DFT results

MACE-MPA-0 (machine-learned potential) predicts that CdKCsSe2 (space group P-4m2) has a lowest zone-center optical phonon frequency (negative if imaginary) of 28.35 1/cm.